DFT (r2SCAN) run on TiTaWRh intermetallic (P4mm, No. 99) (remark: metallic, and in good metals electrons carry most of the heat) finished: B/G = 3.38, speed of sound (longitudinal) = 4.84 km/s, transverse elastic wave velocity vt = 2.23 km/s, Debye sound velocity vD = 2.51 km/s, θ_Debye = 298 K, minimum lattice contribution to the thermal conductivity = 0.82 W/mK
DFT (r2SCAN) run on CaMnPdGe2 (I-4m2) (remark: metallic, and in good metals electrons carry most of the heat) finished: B/G = 1.82, speed of sound (longitudinal) = 4.90 km/s, transverse elastic wave velocity vt = 2.76 km/s, Debye sound velocity vD = 3.07 km/s, θ_Debye = 345 K, minimum lattice contribution to the thermal conductivity = 0.83 W/mK